PBEsol predicts that Ru replacing Hf in cotunnite HfO2 (site fraction 1/8) has a substitution energy E_sub of 9.31 eV.

r2SCAN gives the Y-Cu-In compound YCuIn in P31m a density of states within about 0.4 eV of the Fermi energy of 0.429 states/eV per atom.

HSEsol predicts that Sb2AsTe2 in C2/m has a calculated band gap of 0.00 eV.

r²SCAN+SOC predicts that the (10-10) surface of Sc2Au3In in P-3m1 (12.3 Å film) has a density of states within about 0.2 eV of the Fermi energy of 0.511 states/eV per atom.

HSE06 gives rubidium potassium tin antimonide (RbK2SnSb3) in Cm a calculated E_g^dir of 0.171 eV.

r2SCAN gives Rb2LiSb in Cmcm a lowest photon energy hν with α ≥ 10 μm⁻¹ of 2.146 eV, a reflectance at 589 nm of 30.21 %, an index of refraction at 589 nm of 3.393, an index of refraction at 193 nm of 1.091 and an extinction coefficient at 193 nm of 0.942.

PBEsol predicts that neutral Fe on the Ir site in Hf-Fe-Ir compound Hf2FeIr in P4/mmm (32-atom host supercell) (remark: doubtful) has a cell spin magnetic moment of 5.203 μ_B.

MS0 gives La4As3Se in P2/c a density of states within about 0.4 eV of the Fermi energy of 0.270 states/eV per atom.

r²SCAN+D3(BJ) gives neutral H in an interstitial position in tantalum molybdenum sulfide (TaMoS4) in R3m (24-atom host supercell) a maximum host-atom displacement of 0.042 Å.

PET-OMat-S (machine-learned potential) predicts that the Hf-Zr-Zn compound HfZr2Zn3 in P4/mmm has a volume of 18.4 Å^3/atom.

PBEsol gives the Ba-Au compound BaAu12 in C2/m a density of states within about 0.4 eV of the Fermi energy of 0.252 states/eV per atom.

r²SCAN+SOC gives neutral He in an interstitial position in potassium lithium mercury fluoride (KLiHgF6) in P312 (27-atom host supercell) (remark: doubtful: the average over energy may be far from the value at the Fermi level itself, and can even change the other way) a density of states within about 0.4 eV of the Fermi energy of 0.590 states/eV per atom.